CdAl4SbAs3Se (Pm), +1.5% biaxial strain in the (100) plane by DFT (PBEsol) => conduction-band effective mass 0.09 mₑ
Cs2HAuI6 (I4/mmm) by DFT (r2SCAN) => conduction-band effective mass 0.69 mₑ
orthorhombic SeOH<sub>2</sub> (Pca2<sub>1</sub>, No. 29) by r2SCAN+D3(BJ) => conduction-band effective mass 0.45 mₑ
rhombohedral InGaMgO<sub>4</sub> (R3m, No. 160), -1.6% (0001) biaxial strain by optB88-vdW => conduction-band effective mass 0.24 mₑ
rhombohedral LiTaSe<sub>3</sub> (R3c, No. 161) by MN12-L => conduction-band effective mass 0.41 mₑ
orthorhombic YTiNO<sub>2</sub> (I2<sub>1</sub>2<sub>1</sub>2<sub>1</sub>, No. 24) by DFT (r2SCAN) => conduction-band effective mass 0.82 mₑ
monoclinic BaCaZnSe<sub>3</sub> (Cm, No. 8) by DFT (r2SCAN) (remark: doubtful) => conduction-band effective mass 0.27 mₑ
rosiaite (lead metaantimonate), -3% (0001) biaxial strain by DFT (LDA) => conduction-band effective mass 0.36 mₑ